DFT results

Q: What does HSE06 on r2SCAN geometries give for an O atom (bonded to 1 Ga and 2 Zn; 3.77 Å from the defect) at an O vacancy (charge +2; the missing O was bonded to 2 In and 1 Zn; nearest metals In at 1.9 Å, In at 2.3 Å, Zn at 2.4 Å, Ga at 3.4 Å and Ga at 3.5 Å) in InGaZnO4 in the amorphous phase (remark: such values missed their lab check; a learned potential made the glass; includes a lasting rearrangement of the glass)?
A: The quadrupole coupling C_Q of ¹⁷O is 4.89 MHz.